Computed values

Compound & Case & Functional & Remark & Energy of the molecule beside the bond before it reacts (relative to the free gas and the empty glass) [eV] \\
\hline
amorphous SiOₓ with x = 1.5 (modelled as Si44O66) & reaction Si-Si + H2 → Si-H + H-Si of one molecule with one Si-Si bond, at one 2.36 Å bond picked for a low transition state, with the attacked Si bonded to 2 O and 2 Si, and the leaving Si to 2 O and 2 Si at angles of 97°, 115° and 117° to the bond & rev-vdW-DF2 on r²SCAN+rVV10 geometries & not checked against measurements; the glass is a bond-switching model & 0.38 \\
As2Se3 (amorphous) & reaction As-Se + HF → As-F + H-Se of one molecule with one As-Se bond, at one 2.41 Å bond picked for a low transition state, with the attacked As bonded to 3 Se, and the leaving Se to 2 As at an angle of 89° to the bond & r²SCAN+rVV10 & not checked against measurements; a learned potential made the glass & -0.46 \\
borophosphosilicate glass with three B and two P to 14 Si (modelled as Si28B6P4O75) & reaction P-O + HBr → P-Br + H-O of one molecule with one P-O bond, at one 1.56 Å bond picked as typical, with the attacked P bonded to 4 O, and the leaving O to 1 P and 1 Si at an angle of 138° to the bond & rev-vdW-DF2 on r²SCAN+rVV10 geometries & not checked against measurements; the glass is a bond-switching model & -0.44 \\
GeSe (amorphous) & reaction Ge-Se + HCl → Ge-Cl + H-Se of one molecule with one Ge-Se bond, at one 2.43 Å bond picked as typical, with the attacked Ge bonded to 2 Se and 1 Ge, and the leaving Se to 2 Ge at an angle of 104° to the bond & r²SCAN on r²SCAN+rVV10 geometries & not checked against measurements; a learned potential made the glass & 0.57 \\
P-doped amorphous SiO2 (PSG) with eight Si atoms for every P atom (simulation cell Si32P4O74) & reaction P=O + HCl → P(Cl)-OH of one molecule with one P=O bond, at one 1.45 Å bond picked for a low transition state and for a low product, with the attacked P bonded to 4 O, and the double bond's O to 1 P & PBE0-D3(BJ) on r²SCAN+rVV10 geometries & not checked against measurements; the glass is a bond-switching model & 0.92 \\
Hf2Si2O5N2 (amorphous) & reaction Hf-O + NH3 → Hf-NH2 + H-O of one molecule with one Hf-O bond, at one 2.03 Å bond picked as typical, with the attacked Hf bonded to 5 O and 1 N, and the leaving O to 1 Si and 2 Hf at angles of 84° and 131° to the bond & r²SCAN on r²SCAN+rVV10 geometries & not checked against measurements; a learned potential made the glass; other bonds change too; the search is unsure in glasses with a metal & 0.45 \\
a-Si:H supercell of composition H12Si108 (hydrogen atomic fraction 10%) & reaction Si-H + HCl → Si-Cl + H2 of one molecule with one Si-H bond, at one 1.49 Å bond picked for a low transition state, with the attacked Si bonded to H at 1.49, Si at 2.34, Si at 2.36 and Si at 2.37 Å, and the leaving H to 1 Si & PBE0-D3(BJ) on r²SCAN+rVV10 geometries & not checked against measurements; a learned potential made the glass; some cells of the glass have a lower form & -0.46 \\
porous carbon-doped oxide (SiCOH) with a methyl-to-silicon ratio of 2:3 (Si27C18O45H54 supercell) & reaction Si-CH3 + CH3OH → Si-OCH3 + CH4 of one molecule with one Si-CH3 bond, at one 1.83 Å bond picked as typical, with the attacked Si bonded to 3 O and 1 C, and the leaving C to 3 H and 1 Si at angles of 110°, 110° and 112° to the bond & PBE0-D3(BJ) on r²SCAN+rVV10 geometries & not checked against measurements; the glass is a bond-switching model & -0.47 \\
Ta2O5 (amorphous) & reaction Ta-O + CH3OH → Ta-OCH3 + H-O of one molecule with one Ta-O bond, at one 2.11 Å bond picked as typical, with the attacked Ta bonded to 6 O, and the leaving O to 3 Ta at angles of 104° and 127° to the bond & r²SCAN on r²SCAN+rVV10 geometries & not checked against measurements; a learned potential made the glass; other bonds change too; the search is unsure in glasses with a metal; includes a lasting rearrangement of the glass & 1.89 \\
hydrogenated amorphous carbon (a-C:H) with 36% H (modelled as C96H54) & reaction C=C + HCl → C(Cl)-CH of one molecule with one C=C bond, at one 1.36 Å bond picked as typical, with the attacked C bonded to 3 C, and the double bond's other C to 3 C at angles of 117° and 117° to the bond & PBE0-D3(BJ) on r²SCAN+rVV10 geometries & not checked against measurements; the glass is a bond-switching model; the molecule is no longer intact at the start & 1.08 \\
Na2Si2O5 (amorphous) & reaction Si-O + HF → Si-F + H-O of one molecule with one Si-O bond, at one 1.57 Å bond picked for a low transition state, with the attacked Si bonded to 4 O, and the leaving O to 1 Si and 3 Na at angles of 94°, 99° and 127° to the bond & r²SCAN on r²SCAN+rVV10 geometries & not checked against measurements; a learned potential made the glass; other bonds change too; the search is unsure in glasses with a metal & -0.69 \\
amorphous hydrogenated silicon carbide (a-SiC:H) containing 42 at.% hydrogen (Si40C44H60 model) & reaction Si-C + HCl → Si-Cl + H-C of one molecule with one Si-C bond, at one 1.9 Å bond picked for a low transition state, with the attacked Si bonded to 4 C, and the leaving C to 4 Si at angles of 84°, 104° and 136° to the bond & r²SCAN+rVV10 & not checked against measurements; the glass is a bond-switching model & -0.20 \\
amorphous Si40O40N18C10H14 cell representing SiOCN with 11 at.% H & reaction Si-O + HBr → Si-Br + H-O of one molecule with one Si-O bond, at one 1.67 Å bond picked for a low product, with the attacked Si bonded to 3 O and 1 C, and the leaving O to 2 Si at an angle of 153° to the bond & rev-vdW-DF2 on r²SCAN+rVV10 geometries & not checked against measurements; the glass is a bond-switching model & -0.58 \\
HfSiO4 (amorphous) & reaction Hf-O + CH3OH → Hf-OCH3 + H-O of one molecule with one Hf-O bond, at one 1.87 Å bond picked for a low product, with the attacked Hf bonded to 6 O, and the leaving O to 2 Hf at an angle of 149° to the bond & r²SCAN+rVV10 & not checked against measurements; a learned potential made the glass; other bonds change too; the search is unsure in glasses with a metal & -0.50 \\
Ga2O3 (amorphous) & reaction Ga-O + HF → Ga-F + H-O of one molecule with one Ga-O bond, at one 1.79 Å bond picked for a low transition state, with the attacked Ga bonded to 4 O, and the leaving O to 2 Ga at an angle of 103° to the bond & PBE0-D3(BJ) on r²SCAN+rVV10 geometries & not checked against measurements; a learned potential made the glass; the search is unsure in glasses with a metal & -0.70 \\
amorphous Nb2O5 & reaction Nb-O + HF → Nb-F + H-O of one molecule with one Nb-O bond, at one 1.9 Å bond picked as typical, with the attacked Nb bonded to 6 O, and the leaving O to 3 Nb at angles of 106° and 131° to the bond & r²SCAN on r²SCAN+rVV10 geometries & not checked against measurements; a learned potential made the glass; other bonds change too; the search is unsure in glasses with a metal & -0.30 \\